Computed values

Within r2SCAN+SOC, a neutral Cu antisite on the Ir site in cubic IrCu7 in Fm-3m (32-atom cell, Cu-rich) (remark: doubtful: it includes the strain energy of another functional's geometry) is found to have an E_form of 0.06 eV.

Within GGA-PBEsol, the neutral Au vacancy (site 1 of 3) in tetragonal Ba2Au4In3Sb in P-4m2 (30-atom cell, from the pure elements) (remark: doubtful: it relaxed to a cell whose proportions differ from the given one's by over 8%) is found to have an E_form of 0.85 eV.

A neutral Ga vacancy in In2GaSe3 in C2/m (36-atom cell, from the pure elements) was studied in HSE06+D3(BJ) (remark: doubtful: it includes the strain energy of another functional's geometry), where its E_form equals 3.75 eV.

Within r2SCAN+SOC, the neutral In vacancy (site 1 of 4) in trigonal In4GaAlSb6 in P3m1 (36-atom cell, from the pure elements) (remark: doubtful: it includes the strain energy of another functional's geometry) is found to have an E_form of 2.55 eV.

Within MS-PBEl, neutral interstitial La in rhombohedral La3SeO3 in R-3 (28-atom cell, from the pure elements) (remark: doubtful: it includes the strain energy of another functional's geometry) is found to have an E_form of 4.46 eV.

Within r2SCAN meta-GGA, a neutral Sb vacancy in GaGeSb in P-3m1 (24-atom cell, from the pure elements) (remark: doubtful: it includes the strain energy of another functional's geometry) is found to have an E_form of 2.50 eV.

A neutral C vacancy (site 2 of 2) in HfTi6SiC4 in P-6m2 (48-atom cell, from the pure elements) was studied in SG4 (remark: doubtful: it includes the strain energy of another functional's geometry), where its E_form equals 2.07 eV.

Neutral interstitial Ag in monoclinic Au3Ag2In3 in C2/m (24-atom cell, from the pure elements) was studied in HSE06 hybrid DFT (remark: doubtful: it includes the strain energy of another functional's geometry), where its E_form equals 0.99 eV.

A neutral La vacancy (4-fold site) in La3SnO2 in I4/mmm (30-atom cell, from the pure elements) was studied in optPBE-vdW (remark: doubtful: it includes the strain energy of another functional's geometry), where its E_form equals 0.00 eV.

A neutral O vacancy in Y4Ga2O in I4/mmm (35-atom cell, from the pure elements) was studied in r2SCAN meta-GGA, where its E_form equals 6.48 eV.

A neutral Ti antisite on the Zr site (site 1 of 2) in rhombohedral Zr4TiC5 in R-3m (30-atom cell, from the pure elements) was studied in OFR2 (remark: doubtful: it includes the strain energy of another functional's geometry), where its E_form equals 0.51 eV.

Within r2SCAN meta-GGA, the neutral Nb vacancy in tetragonal Zr2Nb in P4/nmm (24-atom cell, Nb-rich) is found to have an E_form of 2.11 eV.

Within r2SCAN meta-GGA, a neutral O interstitial defect in monoclinic MnCoNi6 in C2/m (32-atom cell, from the pure elements) is found to have an E_form of -0.27 eV.

A neutral Si antisite on the Ge site (site 1 of 2) in rhombohedral GeSi7 in R3m (48-atom cell, Ge-rich) was studied in r2SCAN meta-GGA, where its E_form equals -0.05 eV.

A neutral He interstitial defect in trigonal SrPtWO6 in P312 (27-atom cell, from the pure elements) was studied in r2SCAN+D3(BJ)-ATM, where its E_form equals 0.45 eV.

A neutral Sn vacancy in Cd2Sn2PSb3 in C2 (32-atom cell, from the pure elements) was studied in MACE-MPA-0 (machine-learned potential), where its E_form equals 0.87 eV.